LiCdC$_{12}$ (space group P6/mmm) / PET-OMAD-S (machine-learned potential) / C$_{11}$ 645.2 GPa / C$_{12}$ 132.3 GPa / C$_{13}$ -48.57 GPa / C$_{33}$ 119.3 GPa / C$_{44}$ -9.79 GPa
InAlPSb (space group Pmm2), at 1 GPa / PET-OMat-S (machine-learned potential) / volume 22.1 A^3/atom
ZnCl$_2$ (space group R$\bar{3}$m) / r²SCAN (remark: doubtful) / harmonic average of the effective mass of holes over crystal directions 1.739 m0
Ge$_7$Si (space group C2/m), +0.5% biaxial strain parallel to (001) / Tersoff (force field) / volume 22.5 A^3/atom
HfSnSe4, sheet, +1% biaxial strain in its plane / GGA-PBE / work function 5.88 eV
Mg$_2$Cd$_3$O$_5$ (space group R3m) / GGA-PBE / heat of formation -1.65 eV/atom
Sn$_2$GeSi (space group P3m1), P = 3 GPa / GFN1-xTB (tight binding) / volume 26.8 A^3/atom
HfSTe, 2D sheet, biaxial in-plane strain ε = +2% / LDA (remark: doubtful) / work function 4.88 eV
CaMgAsI (space group Pmm2) / GGA-PBE / Debye temperature from elastic wave velocities 125.2 K
TiO$_2$ (space group P3$_2$21) / GGA-PBE (remark: doubtful) / harmonic average of the effective mass of holes over crystal directions 1.681 m0; vs experiment: TiO2 (anatase, I41/amd): hole mass 0.8 m_e (298 K)
MoAs (space group I4$_1$md) / LDA / electronic density of states near the Fermi level (within about 0.2 eV) 0.693 states/eV per atom / Fermi-surface average of v$_F$ 3.505 10⁵ m/s / G$_{Hill}$ 93.89 GPa / E$_{VRH}$ 245.6 GPa / C$_{11}$ 336.3 GPa / C$_{12}$ 178.3 GPa
Zr$_4$Co$_7$Ge$_6$ (space group Im$\bar{3}$m), +0.5% uniaxial strain parallel to [001] / r²SCAN / electronic density of states near the Fermi level (within about 0.4 eV) 0.438 states/eV per atom / E$_{strain}$ 0.259 meV/atom / uniaxial stress (tension positive) 1.184 GPa